| Compound | Space group | Case | Theory | Remark | Result | measured |
|---|---|---|---|---|---|---|
| LaTh2 | R-3m, rhombohedral | - | r2SCAN meta-GGA | - | magnetization M 0.0 μB per atom | - |
| Li3PH(BH4) | Cm, monoclinic | - | G0W0 with spin-orbit coupling | - | calculated energy gap 4.0 eV | - |
| LuRh6Ge4 | P-6m2 | - | r2SCAN meta-GGA | - | calculated energy gap 0.0 eV | - |
| LiMg4InSn | P4/mmm, tetragonal | wavelength: 250, thickness: 10 | PBEsol, from the optical spectrum | - | ħω_p (Drude) 3.49 eV | - |
| Sc2TlC | R3m, rhombohedral | - | DFT (PBEsol) | - | density 7.01 g/cm³; D(E_F) 0.65 per eV per atom | - |
| Cu2ZrBr6 | Cm, monoclinic | - | r2SCAN meta-GGA | - | high-frequency dielectric constant ε_∞ (r2SCAN) 4.59 | - |
| GaSn2Br5 | P-1, triclinic | gap: HSE06, wavelength: 589, thickness: 500 | r2SCAN with independent particles and HSE06's gap, where absorption reaches 1 per μm | by direct transitions alone, 0.11 eV above the indirect gap | photon energy at α = 1 × 10⁴ cm⁻¹ 3.38 eV | - |
| Na3NbS4 | I-43m, cubic | - | HSE06 hybrid DFT | - | calculated energy gap 2.7 eV | - |
| NiRhIr8 | P4/m, tetragonal | - | r2SCAN meta-GGA | - | magnetization M 0.1 μB per atom | - |
| Cd(SeCN)2 | C2/m, monoclinic | - | HSE06 hybrid DFT | - | calculated energy gap 3.7 eV | - |
| LaBi3S6 | Pmn21, orthorhombic | - | r2SCAN+rVV10 | - | lowest zone-center optical phonon frequency 32 cm⁻¹; max. Gamma-point phonon frequency (incl. LO/TO splitting) 314 cm⁻¹; average polar-mode frequency ⟨ω⟩ 73 cm⁻¹ | - |
| Ti2Tc | I4/mmm, tetragonal | - | r2SCAN meta-GGA | - | enthalpy of formation -0.4 eV per atom | - |
| Zn2SiO4 | I-42m, tetragonal | - | r2SCAN meta-GGA | - | low-frequency dielectric constant 6 | Zn2SiO4 (willemite, R-3): static permittivity 6.5 (ceramic, microwave frequency, up to 97% dense, sintered at 1340 C) |
| PtSnSe | P213, cubic | - | r2SCAN meta-GGA | - | density 10.34 g/cm³; formation energy with respect to competing phases 7 meV atom⁻¹; cohesive energy E_c 4.46 eV per atom | - |
| Zn3Te2I2 | Pmc21, orthorhombic | - | r2SCAN+D4 | - | density 5.19 g/cm³; formation energy with respect to competing phases 7 meV atom⁻¹ | - |
| ordered Rb0.5Na0.5NbO3 | Amm2, orthorhombic | - | r2SCAN meta-GGA | - | magnetization M 0.0 μB per atom | - |